Simulation summary

| compound | space group | case | method | remark | result |
|---|---|---|---|---|---|
| TiWN | Cm | -2.25% biaxial strain in the (001) plane, other dimensions held | PET-OMAD-S (machine-learned potential) | - | strain energy Es 22.62 meV/atom; avg. in-plane stress (+ = tension) -14.44 GPa |
| Cd4HgTe5 | R3m | -0.8% biaxial strain in the (0001) plane | Stillinger-Weber (force field) | - | strain energy Es 1.073 meV/atom; avg. in-plane stress (+ = tension) -0.645 GPa |
| SnTiS2Se2 | P3m1 | +1% biaxial strain in the (0001) plane | LDA | - | strain energy Es 1.847 meV/atom; avg. in-plane stress (+ = tension) 1.235 GPa |
| W2S3Se | P-3m1, #164 | +2.4% biaxial strain in the (0001) plane | SevenNet-0+D3(BJ) (machine-learned potential) | - | strain energy Es 16.90 meV/atom; avg. in-plane stress (+ = tension) 5.987 GPa |
| Ni6GaAl | P4/mmm, #123 | +1% biaxial strain in the (001) plane | PET-OMat-S (machine-learned potential) | - | strain energy Es 1.312 meV/atom; avg. in-plane stress (+ = tension) 1.807 GPa |
| cassiterite (SnO2) | - | -1% biaxial strain in the (001) plane | MACE-MPA-0 (machine-learned potential) | - | strain energy Es 2.094 meV/atom; avg. in-plane stress (+ = tension) -2.708 GPa |
| HfZr3O8 | P-4m2, #115 | -3% uniaxial strain along [001], other dimensions held | PET-MAD-S 1.6 (machine-learned potential) | - | strain energy Es 10.28 meV/atom; axial stress under uniaxial loading (tensile positive) -10.25 GPa |
| Zn2Sn3O8 | P63mc, #186 | -1% biaxial strain in the (0001) plane | GGA-PBEsol | - | strain energy Es 2.609 meV/atom; avg. in-plane stress (+ = tension) -3.241 GPa |
| YScSi2O7 | C2, #5 | +3% biaxial strain in the (010) plane | GGA-PBEsol | doubtful | strain energy Es 17.39 meV/atom |
| SrAg2 | Imma | +3% biaxial strain in the (001) plane, other dimensions held | GGA-PBE | doubtful | strain energy Es 11.37 meV/atom |
| GeSi2N4 | Pm, #6 | -1% uniaxial strain along [010] | GFN1-xTB (tight binding) | - | strain energy Es 1.114 meV/atom; axial stress under uniaxial loading (tensile positive) -3.051 GPa |
| Sn2GeSi5 | Pm, #6 | +4.5% biaxial strain in the (100) plane, other dimensions held | GGA-PBEsol | - | strain energy Es 47.36 meV/atom; avg. in-plane stress (+ = tension) 6.133 GPa |
| h-TiAl2 | - | +1.8% shear strain between [010] and [100] | EAM (force field) | - | strain energy Es 1.360 meV/atom; τ 1.456 GPa |
| Zr2TiMoSi8 | P2, #3 | -1% uniaxial strain along [100] | PET-OMat-S (machine-learned potential) | - | strain energy Es 1.030 meV/atom; axial stress under uniaxial loading (tensile positive) -2.177 GPa |
| Cd4ZnO5 | R-3m | +1.6% biaxial strain in the (0001) plane | PET-OMAD-S (machine-learned potential) | - | strain energy Es 3.979 meV/atom; avg. in-plane stress (+ = tension) 3.199 GPa |
| TiSiO4 | Cmmm, #65 | +0.5% biaxial strain in the (001) plane | PET-OMat-S (machine-learned potential) | - | strain energy Es 0.586 meV/atom; avg. in-plane stress (+ = tension) 2.026 GPa |
| InAlSb2 | I-42d, #122 | +3% biaxial strain in the (001) plane | GGA-PBEsol | - | strain energy Es 11.46 meV/atom; avg. in-plane stress (+ = tension) 1.867 GPa |
| CoNi7Al8 | Pmmm, #47 | -0.5% biaxial strain in the (001) plane | EAM (force field) | - | strain energy Es 0.272 meV/atom; avg. in-plane stress (+ = tension) -0.769 GPa |
| zincblende GaN | F-43m, #216 | +2.4% biaxial strain in the (001) plane, other dimensions held | LDA | - | strain energy Es 16.30 meV/atom; avg. in-plane stress (+ = tension) 9.216 GPa |
| Cd5S4Se | R3m, #160 | -1.6% biaxial strain in the (10-10) plane | SevenNet-l3i5 (machine-learned potential) | - | strain energy Es 2.970 meV/atom; avg. in-plane stress (+ = tension) -1.098 GPa |
| SnSi3C4 | P3m1, #156 | +3% biaxial strain in the (0001) plane, other dimensions held | vdW-DF-cx | - | strain energy Es 31.47 meV/atom; avg. in-plane stress (+ = tension) 13.02 GPa |
| HfPtSi | Pnma, #62 | +0.5% biaxial strain in the (001) plane | GGA-PBEsol | - | strain energy Es 0.900 meV/atom; avg. in-plane stress (+ = tension) 1.816 GPa |
| Al2S3 | R-3c | -1.5% biaxial strain in the (0001) plane | GGA-PBEsol | - | strain energy Es 5.639 meV/atom; avg. in-plane stress (+ = tension) -3.442 GPa |
| HfZr3Se8 | C2/m, #12 | +1.2% uniaxial strain along [100] | r²SCAN | - | strain energy Es 0.660 meV/atom; axial stress under uniaxial loading (tensile positive) 0.697 GPa |